Computed values

Crystal; System; Functional; Remark; Result
α-quartz SiO2(0001) surface with 9.7 F atoms/nm²; "etch step (*O)SiF3 + FNO(g) → *ONO + SiF4(g) (FNO breaking the last Si-O back bond; once the site has reacted with 1 HF), cell area 1.44 nm²"; transition-state theory on HSE06-D3(BJ)//r²SCAN+rVV10 with a ωB97M-V cluster correction; "r2SCAN+rVV10 missed its lab check on barriers; a lower path may exist"; "decadic logarithm of the barrier-crossing frequency per vacant site in s⁻¹ from the gas at 1 Torr and 25 °C -17.0; decadic logarithm of the barrier-crossing frequency per vacant site in s⁻¹ from the gas at 1 Torr and 250 °C -9.7; decadic logarithm of the barrier-crossing frequency per vacant site in s⁻¹ from the gas at 1 Torr and 600 °C -5.6; log₁₀[k(25 °C)/s⁻¹] for reaction from the adsorbed complex -8.1"
Si(100)-(2×1) passivated with one Br per dimer atom (two per dimer); etch step (*Si)2(*SiBr)SiBr + Br2(g) → (*Si)(*SiBr)SiBr2 + *SiBr (Br2 breaking the Si-Si back bond), 1.18 nm² supercell; transition-state theory on HSE06-D3(BJ)//r²SCAN+rVV10; "r2SCAN+rVV10 missed its lab check on barriers; a lower path may exist"; "common logarithm of the reaction frequency per free site in s⁻¹ at 25 °C, gas supplied at 1 Torr -32.9; common logarithm of the reaction frequency per free site in s⁻¹ at 250 °C, gas supplied at 1 Torr -17.9; common logarithm of the reaction frequency per free site in s⁻¹ at 600 °C, gas supplied at 1 Torr -9.8; log10 of the rate coefficient in s⁻¹ for crossing the activation barrier from the adsorbed state, 25 °C -26.9; log10 of the rate coefficient in s⁻¹ for crossing the activation barrier from the adsorbed state, 250 °C -10.2; log10 of the rate coefficient in s⁻¹ for crossing the activation barrier from the adsorbed state, 600 °C -1.3"